Computed values

r2SCAN+rVV10 gives one Au atom on free-standing monolayer 1H-MoS2 with one S vacancy in the upper face (where it lands from above) a QB(Au) of -0.21 e, a Hirshfeld moment on Au of 0.10 μB, a total magnetization of 1 μB and a distance of closest approach between Au and Mo atoms of 2.70 angstrom.